First-principles data

When the (110) surface of tetragonal C₂Hf₄N₃Nb (I4mm) (4.5 Å film) is calculated with DFT (r2SCAN), the work function Φ is 3.07 eV.
When the (101̄0) surface of rhombohedral Au₄GaSc₂Zn (R3̄m) (6.6 Å film) is calculated with hybrid DFT (HSE06), the work function Φ is 3.95 eV.
We ran DFT (PBEsol) on the (001) surface of orthorhombic Au₅Cu₆Zn (Immm) (11.8 Å film) and found that its work function Φ is 4.93 eV.
We ran DFT (r2SCAN) on a (001) surface slab of Ba₄PPt (about 10 Å thick (on the ordered crystal's own axes), with Rh for the outermost Pt) (remark: doubtful) and found that its work function Φ is 2.26 eV.
We ran vdW-DF2 on the (110) surface of monoclinic BaPt₂Sb₂ (C2/m) (19.1 Å film) and found that its work function Φ is 4.06 eV.
We ran hybrid DFT (HSE06) on the (100) surface of tetragonal GeIr₂LaSi (I4mm) (4.1 Å film) (remark: doubtful) and found that its work function Φ is 4.14 eV.
We ran DFT (LDA) on the (101̄0) surface of hexagonal BRh (5.8 Å film) and found that its work function Φ is 4.77 eV.
We ran r2SCAN+D3(BJ) on a 2D sheet of monoclinic ReS₄W (Cm) (2 layers) and found that its work function Φ is 4.36 eV.
We ran DFT (r2SCAN) on the (100) surface of tetragonal MoNi₈ (I4/mmm) (3.7 Å film) and found that its work function Φ is 4.50 eV.
We ran DFT (PBEsol) on the (100) surface of tetragonal CoRuSc₆ (I4/mmm) (11.1 Å film) and found that its work function Φ is 3.49 eV.
We ran r2SCAN+SOC on the (101) surface of Sc2Cu2Bi (P4/mbm) (5.0 Å film) and found that its work function Φ is 3.32 eV.
When the (010) surface of orthorhombic AgInSrZn₂ (Imm2) (8.7 Å film) is calculated with DFT (PBEsol), the work function Φ is 3.44 eV.
We ran DFT (r2SCAN) on the (110) surface of Ta3WMo2 (P4/mmm) (4.5 Å film) and found that its work function Φ is 4.63 eV.
When a (110) surface slab of MoNi₂Zn (about 7 Å thick) is calculated with HISS, the work function Φ is 4.36 eV.
When the (111) surface of cubic AsNi₂ (Fm3̄m) (12.5 Å film) is calculated with DFT (LDA), the work function Φ is 4.84 eV.
We ran DFT (PBEsol) on the (110) surface of tetragonal Ru₅ScV₄ (P4/mmm) (6.4 Å film) and found that its work function Φ is 4.57 eV.